Simulation summary

crystal & system & method & remark & result \\
\hline
gas-phase reaction ZnCl2(C2H4) → ZnCl2 + C2H4 & - & ωB97M-V//PBE0-D3(BJ) & not checked against measurements; a ligand is only loosely held & bond dissociation enthalpy at 298 K 30.2 kJ/mol; Gibbs energy of reaction at 298 K and 1 bar -3 kJ/mol; Gibbs energy of reaction at 500 K and 1 bar -27 kJ/mol; Gibbs energy of reaction at 700 K and 1 bar -51 kJ/mol \\
single gas-phase pair of neutral C and I atoms & lowest electronic state found, relative to the separate atoms & scalar-relativistic PBE0 & not checked against measurements; the basis may hold a barely bound electron too tightly & interaction energy (0.15 Å apart) 10401.9 eV \\